Simulation summary

Task: estimate the HISS result for interstitial H near the interface of amorphous Al2O3 on monolayer MoS2 (6.5 Å into the amorphous Al2O3 from interface 1, bonded to 1 O at charge +1, bonded to 2 Al at charge -1) (remark: one site in one model; one charge is only metastable; its depth differs with its charge; the same calculation in HSE06 missed its lab check).
Answer: transition level above valence band of monolayer MoS2 (+1/-1) 2.46 eV

Q: What does optB86b-vdW on r2SCAN geometries give for chromium diffusing interstitially in tantalum diboride (space group P6/mmm, No. 191) (remark: not checked against measurements)?
A: The migration barrier (within the (001) plane) is 2.21 eV, the migration barrier (in all three dimensions) is 2.90 eV, the solution energy at the highest saddle (against bulk Cr) is 8.61 eV, the energy of the true interstitial above the lowest form, where it takes a host atom's site is 1.60 eV and the migration barrier as a true interstitial, never resting on a host atom's site is 0.61 eV.

Q: What does PBEsol give for the palladium–vacancy complex (PdTa–VTa) in bcc tantalum (in the lowest-lying minimum on its diffusion path) (remark: this method missed its lab check)?
A: The lowest principal value of the elastic dipole (positive if it expands the crystal) is -15.3 eV, the middle principal value of the elastic dipole (positive if it expands the crystal) is -15.3 eV and the highest principal value of the elastic dipole (positive if it expands the crystal) is -14.2 eV.

Task: estimate the harmonic transition-state theory on rev-vdW-DF2 result for the dissociation of adsorbed RhCl(CO)2 into adsorbed RhCl(CO) and CO on the Al/Rh-terminated RhAl(110) surface bearing 5.9 Cl atoms per nm² (1.01 nm² surface supercell) (remark: this method missed its lab check on clean surfaces' barriers; an adsorbed state may be short-lived; may be too fast, as any rise to the separated fragments isn't counted).
Answer: log10 of the forward rate constant in s⁻¹ (200 °C) 4.7, log10 of the forward rate constant in s⁻¹ (300 °C) 6.0 and log10 of the forward rate constant in s⁻¹ (400 °C) 6.9

Task: estimate the DD-r2SCAN result for copper on the titanium site (CuTi) in rutile titanium dioxide (net magnetization 4 μB (q = +1), 3 μB (q = 0)) (remark: the same atoms are lower as another defect; depends on the cell's size; from an extrapolated curve; such barriers missed their lab check, and real ones can be far lower).
Answer: classical capture barrier from the configuration-coordinate curves (electron capture at charge +1) 0.98 eV and Marcus capture barrier (electron capture at charge +1) 0.74 eV

Task: estimate the r2SCAN on HSE06 geometries result for the calcium–tantalum complex (CaHf–TaHf) in monoclinic hafnium oxide (space group P21/c, No. 14) (charge 0, spin 1/2, about C1 symmetry, nucleus: O with 2 Hf at 2.04 to 2.11 Å, 1 O at 2.12 Å and 1 Ca at 2.35 Å, with the most spin) (remark: this charge is never the stable one).
Answer: quadrupole coupling eQVzz/h of ¹⁷O -9.45 MHz and net spin on the atom (in its Voronoi cell) 0.565 electrons

Task: estimate the optB88-vdW//rev-vdW-DF2 result for the reaction Rh(C2H4)2(acac)* → Rh(CH3C(O)CHC(CH2)O)(C2H4)2* + H* on Rh(211) precovered with 5.6 CH3 per nm² (1.78 nm² cell, acac: acetylacetonate) (remark: the same calculation in rev-vdW-DF2 missed its lab check on clean surfaces' barriers; it binds differently on the clean surface).
Answer: energy of the transition state less that on the clean surface, both relative to the gas 2.08 eV

Q: What does r2SCAN on r2SCAN+rVV10 geometries give for a C atom (bonded to 2 H, O and C; one of 3 alike) of intact adsorbed (3-aminopropyl)triethoxysilane on dehydrated amorphous SiO2 with strained, exposed Si sites and 1.4 free OH/nm² (coverage = 0.69/nm2) (remark: one small patch, and a learned potential made the glass; the surface is metastable, as it has a lower form)?
A: The Bader charge of C (ground state) is 0.48 e, the Bader charge of C (with the core hole, counting its charge) is -0.56 e, the adsorbate's gain of Bader electrons with the core hole (which overstates the charge transfer) is 0.06 and the range of the initial-state C 1s shifts over the like atoms (highest less lowest) is 0.35 eV.

Task: estimate the r2SCAN+rVV10 result for a shorted capacitor of polar (Pca21) Hf0.5Zr0.5O2 (001) between RuAl(110) electrodes (8 cation planes thick, ordered alloy, CsCl-type RuAl strained to fit the film, abrupt single-domain model, polarization counted from cubic fluorite, with 1/2 F added for each outermost cation at its top interface, polarized toward the top interface, at the interface that the polarization points toward) (remark: not checked against measurements).
Answer: areal density of contacts from the film's Zr to the electrode's Al 6.3 per nm², shortest length of contacts from the film's Zr to the electrode's Al 2.95 Å, mean length of contacts from the film's Zr to the electrode's Al 3.19 Å, areal density of contacts from the film's Hf to the electrode's Al 5.0 per nm², shortest length of contacts from the film's Hf to the electrode's Al 3.02 Å and mean length of contacts from the film's Hf to the electrode's Al 3.13 Å

Task: estimate the PBE0-D3(BJ)//ωB97X-D3(BJ) result for the reactant complex of the gas-phase abstraction MoH2(EtCp)2 + O → MoH(EtCp)2 + OH (2S+1 = 3) (remark: not checked against measurements).
Answer: enthalpy at 298 K relative to the separated reactants -128.8 kJ/mol

Q: What does rev-vdW-DF2 on r2SCAN+rVV10 geometries give for one triplet O2 molecule in amorphous MgAl2O4 network (deepest energy well in a single cell, centered 1.63 Å from the closest atom of the undisturbed matrix, with a closest contact of 2.37 Å between O and Mg) (remark: not checked against measurements; a learned potential made the glass; bonds of the glass change; the search can miss sites where the gas takes an electron or reacts)?
A: The solution energy (from the free gas, negative if bound) is 0.72 eV.

Task: estimate the DD-r2SCAN result for the beryllium–silicon complex (BeGa–SiGa) in beta-gallium oxide (minimum-energy configuration at every charge state) (remark: not checked against measurements).
Answer: lowest principal value of the elastic dipole (positive if it expands the crystal) (charge 0) -18.0 eV, middle principal value of the elastic dipole (positive if it expands the crystal) (charge 0) -16.3 eV and highest principal value of the elastic dipole (positive if it expands the crystal) (charge 0) -11.8 eV